First-principles data

Formula; Space group; System; Method; Remark; Result
water-solvated [ScF2(OH)(H2O)3] complex; -; distorted octahedron, spin multiplicity 1; B3LYP-D4/C-PCM with no outer waters; -; "Sc–F bond length 1.948 Å; Sc–O(hydroxo) bond length 1.981 Å; d_min(Sc–OH2) 2.275 Å; largest Sc–Ow bond distance 2.300 Å"
gallium(III) antimonide (GaSb); -; Cl replacing Sb, q = +2; DFT-r2SCAN; rough, as an atom is too loosely held to be harmonic; "Cl self-force constant along the softest principal axis 0.9 eV/Å²; Cl self-force constant in the principal direction of intermediate stiffness 1.3 eV/Å²; on-site IFC of Cl (stiffest axis) 1.5 eV/Å²"
MoO2Cl2 on the Si-terminated (112) surface of tetragonal MoSi2 bearing 6.5 CH3 species per nm²; -; supercell area of 1.24 nm²; RPBE//rev-vdW-DF2; "the same calculation in rev-vdW-DF2 missed its lab check on clean surfaces; the surface itself rearranges; the layer rearranges into a higher form than its reference, and a lower one may exist; it may split as it lands; the layer has a lower arrangement that the search missed; may include a further rebuilding of the surface"; surface binding energy of the adsorbate, Eb (negative if bound) -0.01 eV
α-cobalt metal; -; W–vacancy pair (V_{Co}–W_{Co}), at the energy minimum of the migration path; RPBE; this method missed its lab check; "algebraically smallest eigenvalue of Pij, the elastic dipole tensor (positive if the crystal expands) 1.0 eV; P2, elastic dipole tensor eigenvalue with P1 ≤ P2 ≤ P3 (positive for expansion) 1.7 eV; maximum eigenvalue of the elastic dipole tensor Pij (positive = expansive) 1.9 eV"
conversion of surface-bound cyclo[CCCH2CH2CCHCH2CH2] to cyclo[CCCH2CH2CCCH2CH2] by O adatoms, with OH* as co-product, on Ir(100); -; -; harmonic transition-state theory on r2SCAN+rVV10//rev-vdW-DF2; the same calculation in rev-vdW-DF2 missed its lab check on barriers; "log10 of the forward rate constant in site⁻¹ s⁻¹ at 200 °C and unit coverages 0.9; log10 of the forward rate constant in site⁻¹ s⁻¹ at 300 °C and unit coverages 3.1; log10 of the forward rate constant in site⁻¹ s⁻¹ at 400 °C and unit coverages 4.6; log10 of the reverse rate constant in s⁻¹ at 300 °C, per site at unit coverages -1.6"
CCO(ads) → C2(ads) + O(ads) on the Rh(100) surface; -; -; rev-vdW-DF2; not checked against measurements; reaction energy at infinite separation of the adsorbed species 1.03 eV
o-hafnium dioxide; Pca2_1; N–Al defect pair (N_{O}–Al_{Hf}), charge +1, spin 1/2, on the O site with 3 Hf at a mean 2.10 Å, about C1 symmetry, nucleus: O with 1 N at 1.41 Å and 2 Hf at 2.15 to 2.27 Å, 1.41 Å from the atom with the most spin; DFT-HSE06; the electron may be partly the host's own; "¹⁷O principal hyperfine coupling constant (smallest in magnitude) 9.11 MHz; intermediate-magnitude principal value of the ¹⁷O hyperfine tensor 12.8 MHz; ¹⁷O HFC principal value Aii (greatest in magnitude) -45.3 MHz; core-polarisation term of the isotropic ¹⁷O HFCC 12.7 MHz"
H-saturated Ge(100)-(2×1) dimer surface, one H per dimer atom; -; reaction Ge-H* + ZrCp(NMe2)3 → Ge-NMe2* + ZrH(C5H5)(NMe2)2 (ligand's swap with surface hydrogen), 1.28 nm² supercell; HSE06-D3(BJ)//r2SCAN+rVV10; "not checked against measurements; a lower path may exist"; "barrier height referenced to the adsorbed state 0.96 eV; transition-state energy relative to the separated reactants 0.13 eV; ΔE‡_rev (adsorbed products) 0.11 eV; overall kinetic barrier for reaction and desorption (largest cumulative climb between any state and a later one) 1.49 eV"